DFT results

## clean TiN(100), reaction [C5H7O2]* + Ru(C6H6)(chd) → [C5H7O2]Ru(C6H6)* + chd (Ru(C6H6)(chd) = (benzene)(1,3-cyclohexadiene)ruthenium) at a full inhibitor layer of acetylacetone (enol) (bound by Hacac → C5H7O2* + ½ H2; 3.4 per nm²), less one molecule per cell,, at a gas pressure of 10 Pa, in a 1.78 nm² simulation cell
transition-state theory on rev-vdW-DF2//r2SCAN+rVV10 results
remark: not checked against measurements; a higher saddle may lie on the way; from a constrained structure, not a true saddle; its electronic state is in doubt; with estimated vibrations
lg(k/s⁻¹) for the reaction starting from the adsorbed state, 250 °C: -17.6

## amorphous Al2O3 with 7.2 OH per nm², reaction O-H* + Mo(NMe2)4 → O-Mo(NMe2)3* + HNMe2 (Mo(NMe2)4 = tetrakis(dimethylamido)molybdenum) at a full inhibitor layer of (dimethylamino)trimethylsilane (bound by SiMe3(NMe2) + H* → SiC3H9* + C2H7N; 2.7 per nm²), 1.11 nm² cell, gas at 10 Pa
transition-state theory on HSE06-D3(BJ)//r2SCAN+rVV10 results
remark: not checked against measurements; one patch of a glass that a learned potential made; the slab has a lower form; with estimated vibrations
lg(k/s⁻¹) for the reaction starting from the adsorbed state, 250 °C: -15.0

## amorphous SiO2 with 4.1 OH/nm², reaction Mo(cht)(CO)3 → Mo(cht)(CO)2* + CO (Mo(cht)(CO)3 = tricarbonyl(cycloheptatriene)molybdenum) at a full inhibitor layer of acetic acid (bound by AcOH + OH* → C2H3O2* + H2O; 3.4 per nm²), at a gas pressure of 10 Pa, in a 1.45 nm² simulation cell
transition-state theory on ωB97M-V//r2SCAN+rVV10 results
remark: not checked against measurements; a spectator ligand has slipped on or left its metal; a structure isn't fully relaxed; from a constrained structure, not a true saddle; one patch of a glass that a learned potential made; the slab has a lower form; with estimated vibrations
lg(k/s⁻¹) for the reaction starting from the adsorbed state, 250 °C: -9.3

## amorphous Si3N4 with 4.3 NH2 and 4.3 NH per nm², reaction N-[C4H8O]* + HfCp2Me2 → N-Hf(C5H5)2Me* + [C4H8O]Me* (HfCp2Me2 = bis(cyclopentadienyl)dimethylhafnium) at a full inhibitor layer of butanal (bound by butanal → C4H8O*; 0.9 per nm²), 1.16 nm² cell, gas at 10 Pa
transition-state theory on HSE06-D3(BJ)//r2SCAN+rVV10 results
remark: not checked against measurements; a structure isn't fully relaxed; from a constrained structure, not a true saddle; its edge-sharing tetrahedra may be unusually reactive; one patch of a glass that a learned potential made; the slab has a lower form; with estimated vibrations
lg(k/s⁻¹) for the reaction starting from the adsorbed state, 250 °C: -34.3